isolated slab with 6 metal-atom layers built from bulk P21/c ZrO2 in the (100) orientation, ε_∥ = -3% (biaxial), no surface passivation / r2SCAN on r2SCAN+rVV10 geometries (remark: not checked against measurements) / surface energy (mean of both faces, relative to the equally strained crystal) 1.83 J/m² / total energy referenced to the zero-strain bulk monoclinic phase (space group P21/c) 580.9 meV per cation / E_bulk(parent crystal, same strain) − E_bulk(monoclinic P21/c, unstrained) 85.8 meV per cation / magnitude of the vacuum potential step across the slab 0.00 eV
a free-standing (100) film of 6 cation layers cut from monoclinic (P21/c) Hf0.5Zr0.5O2, Hf and Zr in alternate planes, with 2 HCl taken up on each face per 27 Å² cell / LDA on r2SCAN+rVV10 geometries (remark: not checked against measurements) / surface energy (mean of both faces, relative to the crystal and free HCl at 0 K) -0.44 J/m² / energy with respect to the bulk monoclinic (P21/c) phase and isolated HCl at 0 K -126.2 meV per cation / mean HCl uptake energy per molecule, relative to the adsorbate-free film (negative if downhill) -2.020 eV
isolated slab with 8 metal-atom layers built from bulk P21/c HfO2 in the (011) orientation, 3 HCl adsorbed on each surface per 37 Å² cell / r2SCAN+rVV10 (remark: not checked against measurements) / surface energy (mean of both faces, relative to the crystal and free HCl at 0 K) -0.22 J/m² / energy with respect to the bulk monoclinic (P21/c) phase and isolated HCl at 0 K -63.9 meV per cation / mean HCl uptake energy per molecule, relative to the adsorbate-free film (negative if downhill) -1.709 eV